Calculated properties

formula  case  method  remark  NQCC C_Q for ¹⁷O [MHz]
a-InGaZnO4 at a low density of 5.53 g/cm³  O atom (bonded to 1 In, 1 Ga and 1 Zn; 3.04 Å from the defect) at an O vacancy holding two H (charge +2; as one H on metal and a hydroxyl; the missing O was bonded to 2 In and 1 Zn; nearest metals In at 2.1 Å, In at 2.1 Å, Zn at 2.6 Å, Zn at 3.6 Å and Zn at 3.6 Å)  LAK on r2SCAN geometries  such values missed their lab check; a learned potential made the glass  5.16